We ran ωB97M-V//ωB97X-D3(BJ) on gaseous Mo(OSi(NH2)3)(N(CH3)2)3 and found that its energy of the singlet state with respect to the triplet state is 7.6 kJ/mol.